Computed values

| Formula | Symmetry | Case | Theory | Remark | Result |
|---|---|---|---|---|---|
| gas-phase reaction CH3CH2NH2 → CH2NH2 + CH3 | - | - | a collision-limit estimate on r2SCAN-D4//PBE0-D3(BJ) with Lindemann falloff | not checked against measurements | log10 of the upper limit to the rate constant in s⁻¹ at 300 °C in 100 Pa of N2 -10.0 |
| amorphous In-Zn-O with In:Zn = 1:3 | - | Zn atom (bonded to 4 O; 3.55 Å from the defect) (the higher in coupling of 2 such) at interstitial H (charge -1; as H on metal; nearest metals Zn at 1.6 Å, In at 1.9 Å, Zn at 2.7 Å, Zn at 3.0 Å and Zn at 3.1 Å) | LAK on r2SCAN geometries | such values missed their lab check; a learned potential made the glass; usually not the lowest form at this charge | ⁶⁷Zn quadrupolar coupling constant C_Q 27.6 MHz |
| aqueous complexation of [V(H2O)6]³⁺ with the dianion C2O4²⁻ yielding [V(C2O4)(H2O)4]⁺ plus 2 H2O | - | ligand, in any protonation state: oxalate | ωB97M-V/C-PCM//B3LYP-D4 with no outer waters | the same calculation in ωB97M-V/SMD missed its lab check | decadic logarithm of the complexation constant at 25 °C 37.1 |
| hexagonal WC (tungsten monocarbide) | P-6m2 | Cr interstitial defect (Cr_i) | RPBE on r2SCAN geometries | not checked against measurements | solution energy of Cr relative to bulk Cr 7.53 eV |
| 4H-carborundum | P63mc | H-P pair (H_i–P_C), on the quasi-cubic site of C, net spin 0 μB at charge +2 and 1 μB at charge +1, in a metastable form at charge +1 | HSE | one charge is never the lowest (negative U); it has rearranged away from the named sites; the pair isn't bound at some charges; one vibration describes it poorly; from an extrapolated curve; such values missed their lab check | S (q = +1, from the q = +2 geometry) 8.0 |
| polar Pca2₁ phase of Hf0.5Zr0.5O2 with 12.5 cat.% Y and 6.25 cat.% Mo | - | stress-free, one quasi-random Hf13Zr13Y4Mo2O64 cell, lowest unconstrained path found for polarization reversal in 32 formula units | HSE06 on r2SCAN+rVV10 geometries | not checked against measurements; the saddle is unconfirmed | activation barrier for ferroelectric switching 10.1 meV per formula unit |
| substitutional C on an O site near the amorphous Al2O3/amorphous InGaZnO4 interface | - | 0.1 Å into the amorphous InGaZnO4 from interface 2 | HISS | one site in one model; shallow levels aren't counted; includes a wider rearrangement of the stack; its depth differs with its charge | thermodynamically stable charge state with EF at the valence band maximum of amorphous InGaZnO4 6 e; equilibrium charge state at EF = EC in a-InGaZnO4 0.00 e |
| α-Al2O3 | R-3c | Ga on Al's site next to Y on Al's site, in its lowest form at each charge | HSE | the supercell may bias an open shell's anisotropy; not checked against measurements | lowest eigenvalue of the elastic dipole tensor in charge state +1, with the Fermi level at the VBM (positive for lattice expansion) 25.9 eV; P2 (principal elastic dipole components ordered P1 ≤ P2 ≤ P3, positive = expansive), q = +1, EF = E_VBM 26.2 eV; highest principal component of the elastic dipole tensor, P_max (charge state +1, Fermi level at the valence band maximum, positive for expansion of the host) 30.2 eV |